{"formula": "tetragonal ZnSnP2(110)/cubic SrTiO3(100) heterointerface, coincidence cell 4", "xc": "r2SCAN+rVV10 with HSE06 band edges", "valence offset (film less substrate) [eV]": 2.08, "conduction offset (film less substrate) [eV]": 0.466}
{"formula": "Pnma La2TiO5(001) on Pnma Sb2S3(100)", "xc": "r2SCAN+rVV10", "work of separation [J/m²]": 0.710, "shortest distance across [Å]": 2.11, "interface dipole [eV]": -1.50}
{"formula": "monolayer PtTe2 stacked on monolayer HfS3", "xc": "r2SCAN+rVV10 with HSE06 band edges", "remark": "unreliable, as it has next to no gap; this method failed a lab check: barrier for holes", "hole barrier from the lower sheet into the upper [eV]": -1.88}
{"formula": "pyrochlore La2Hf2O7", "sg": "Fd-3m", "xc": "HSE06 hybrid DFT", "computed least direct gap [eV]": 5.98}
{"formula": "amorphous SiO2–HfO2 dielectric stack incorporating a layer of Ge–In–O with cation fractions of 75% Ge and 25% In", "xc": "r2SCAN meta-GGA", "remark": "a learned potential made the glass", "threshold shift [V]": -0.107, "added thickness [Å]": 2.64, "energy per cation from its crystalline oxide [eV]": 0.327}
{"formula": "tetragonal MoSi2(001)/cubic AlSb(110) interface", "xc": "r2SCAN+rVV10", "remark": "this method failed a lab check: work of separation", "work of separation [J/m²]": 1.37}
{"formula": "molybdenum nitride (MoN)", "sg": "P63/mmc, No. 194", "xc": "r2SCAN meta-GGA", "bulk modulus [GPa]": 372, "experiment": "MoN (δ, hexagonal): bulk modulus = 345 GPa"}
{"formula": "cubic CsPbBr3(110)/orthorhombic ScAlN2(010) [wurtzite (10-10)] interface", "xc": "r2SCAN+rVV10", "work of separation [J/m²]": 1.18, "shortest distance across [Å]": 2.30, "interface dipole [eV]": 1.64}